With HSE06@PBE, we obtain for Cd3ZnSe4 (Pm) (uniaxial ε_[100] = +2.4%, ε⊥ = 0) a calculated band gap of 1.37 eV.